Calculated properties

Compound, System, Method, Nearest-neighbor Sb-O distance (charge state +2) [angstrom], "Sb off-site displacement, q = +2 [angstrom]", Nearest-neighbor Sb-O distance (charge state 0) [angstrom], "Sb off-site displacement, q = 0 [angstrom]", Nearest-neighbor Sb-O distance (charge state -2) [angstrom], "Sb off-site displacement, q = -2 [angstrom]"
cubic La2O3, "Sb on the La site, Wyckoff 8a site, 6-fold coordinated by O, mean neighbour distance 2.45 Å", r2SCAN meta-GGA, 2.05, 0.01, 2.05, 0.32, 2.28, 0.90